We ran HSE06 hybrid DFT on Hf5Fe4Au (P4/mmm) (remark: doubtful: it includes the strain energy of another functional's geometry) and found that its formation energy per atom is 0.03 eV atom⁻¹.
When Al4CN2O (I-42m) is calculated with B3LYP, the calculated minimum vertical band gap is 4.233 eV.
When TaS2 (Fmm2) (starting space group Fmm2) is calculated with HSEsol, the electronic density of states near the Fermi level (within about 0.4 eV) is 0.529 states/eV per atom.
We ran r2SCAN meta-GGA on Ti2Fe2Ir2SnAl (P-4m2) (uniaxial strain ε = -3% along [110]) and found that its calculated bandgap energy is 0.00 eV.